Compound & Case & Theory & Remark & Specific resistance added to the clean boundary's [fΩ m²] & Specific resistance [fΩ m²] & Mean electron reflection probability [%] & Landauer conductance per area [×10¹⁵ S/m²] \\
\hline
O at the Σ3 (111)[1$\bar{1}$0] symmetric tilt grain boundary in bcc Mo & interstitial dopant, areal concentration 2.91×10¹⁸ m⁻² & LAK + Landauer transport & the same calculation in r2SCAN missed its lab check on pure metals' clean boundaries & 0.006 & 0.810 & 48.5 & 0.5989 \\
S substituting for Si at the (131) twin boundary in C54 TiSi2 & 2.74 solute atoms per nm², with a the shortest axis and c the longest & r2SCAN + Landauer transport & this method missed its lab check on pure metals' clean boundaries; may not be converged & 0.22 & 2.16 & 57.4 & 0.2656 \\